Calculated properties

We ran r2SCAN+rVV10 on a shorted capacitor of tetragonal (P4mm) PbTiO3 (001) on SrO-ended SrRuO3(001) and under Al(001) (17 cation planes thick, ending in TiO2, cubic perovskite SrRuO3 and fcc Al strained to fit the film, abrupt single-domain model, polarized away from the top interface, reached by spontaneous reversal from the opposite polarity, at the interface that the polarization points toward) (remark: not checked against measurements; an electrode reconstructed; the film reconstructed here) and found that its density of atomic contacts across the interface between film-side Ti and electrode-side Sr is 26.6 per nm², its shortest contact distance between film Ti and electrode Sr atoms is 3.45 Å, its average Ti(film)–Sr(electrode) contact distance is 3.45 Å, its density of atomic contacts across the interface between film-side Pb and electrode-side Sr is 6.6 per nm², its shortest contact distance between film Pb and electrode Sr atoms is 4.00 Å and its average Pb(film)–Sr(electrode) contact distance is 4.00 Å.